{"formula": "ordered MoSSe₀.₅Te₀.₅", "sg": "Cm", "xc": "HSE06+D3(BJ)", "formation energy per atom [eV/atom]": -0.8}